compound	space group	system	theory	result
trigonal Zr2PdAuGa2 intermetallic	P3m1	ordered P3m1 structure with 25% unlike-atom pairs	r2SCAN	density of states within about 0.4 eV of the Fermi level 0.494 states/eV per atom
monoclinic C12H6N2O2S2	P21/c	at a pressure of 4 GPa	r²SCAN0	calculated band gap 2.23 eV
tetragonal lanthanum nickel arsenide LaNiAs2	P4/nmm	(001)-plane biaxial strain: +2%	HSE06	calculated band gap 0.00 eV
tetragonal Sn6Si3C	I-4m2	-	r2SCAN	lattice constant a 4.126 Å; lattice constant c 30.69 Å; density 5.138 g/cm³; mean distance to the nearest neighbour 2.497 Å; shortest distance from Si to its first shell of neighbours 2.427 Å; longest distance from Si to its first shell of neighbours 2.582 Å